Computed values

| Crystal | Case | Theory | Remark | Result |
|---|---|---|---|---|
| dissociative electron attachment to gas-phase YOCl yielding YO⁻ + Cl | - | CCSD(T)//ωB97X-D3(BJ) | not checked against measurements | 0 K thermochemical threshold energy 3.25 eV |
| ZnMe2 adsorbed on bare amorphous InGaZnO4 | molecular adsorption, coverage 0.86 nm⁻² | r²SCAN+rVV10 | one small patch, and a learned potential made the glass; at best metastable, as a reacted form is lower in r2SCAN+rVV10 | total Bader charge summed over the adsorbate atoms, net of nuclear charge 0.17 e; vacuum level shift upon adsorption -0.54 eV |